DFT results

ZnIn2Se4 (P-42m), neutral Se vacancy, 28-atom cell, from the pure elements | SevenNet-0 (machine-learned potential) | formation energy: 1.89 eV
CaSc2In9 (#123), neutral point defect Sc_i, 24-atom supercell, referenced to the pure elements | r2SCAN+D3(BJ)-ATM | formation energy: 1.94 eV
LiAlSe2 (lithium aluminum selenide) (#33), neutral point defect V_Se (site 1 of 2), 32-atom supercell, referenced to the pure elements | MACE-MPA-0 (machine-learned potential) | formation energy: 3.37 eV
RuPtNiAl3 (#99), neutral point defect V_Pt, 24-atom supercell, referenced to the pure elements | SevenNet-l3i5 (machine-learned potential) | formation energy: 1.76 eV
PbN2S2 (P212121), neutral Pb vacancy, 40-atom cell, from the pure elements | r2SCAN+rVV10 | formation energy: 3.22 eV
Nb5S2 (#2), neutral point defect S_Nb (13-fold site), 28-site supercell, μ_Nb at the Nb-rich limit | PET-MAD-S 1.6 (machine-learned potential) | formation energy: 2.17 eV
Cs5AgO2Te (#123), neutral point defect V_O, 36-atom supercell, referenced to the pure elements | r2SCAN | formation energy: 3.50 eV
SnPtGe (#216), neutral point defect Ge_Sn, 24-atom supercell, referenced to the pure elements | PET-OMat-S (machine-learned potential) | formation energy: 0.17 eV
BaAl4Se7 (#7), neutral point defect V_Se (site 4 of 7), 24-atom supercell, referenced to the pure elements | LAK (remark: doubtful: it includes the strain energy of another functional's geometry) | formation energy: 3.06 eV
Li4Sr3Ge2N6 (#12), neutral point defect V_Ge, 45-atom supercell, referenced to the pure elements | r2SCAN+D3(BJ)-ATM | formation energy: 7.40 eV
BaAg3Te3 (R-3), neutral Ag vacancy, 28-atom cell, from the pure elements | PET-OMat-S (machine-learned potential) | formation energy: 0.99 eV
ordered CaMg0.5Zn1.5 (#194), neutral point defect V_Ca, 36-atom supercell, referenced to the pure elements | r2SCAN+D3(BJ)-ATM | formation energy: 1.55 eV
Ca6InO8 (#225), neutral point defect In_Ca, 30-atom supercell, referenced to the pure elements | MS-B86bl (remark: doubtful: it includes the strain energy of another functional's geometry) | formation energy: 1.23 eV
Ca3Hf2ZrAs6 (#12), neutral point defect V_Ca (site 1 of 2), 36-atom supercell, referenced to the pure elements | SevenNet-0 (machine-learned potential) | formation energy: 3.08 eV
MgCd2ZnS4 (#82), neutral point defect Zn_Cd (site 2 of 2), 32-atom supercell, referenced to the pure elements | LDA (remark: doubtful: it includes the strain energy of another functional's geometry) | formation energy: 0.02 eV
Ni8Al (#139), neutral point defect N_i, 27-site supercell, μ_Ni at the Ni-rich limit | PBEsol | formation energy: 0.77 eV